CuCdAlS3 in Cm by r²SCAN → calculated band gap 1.08 eV
SrZrO3 in Pnma by evGW0 → calculated band gap 6.20 eV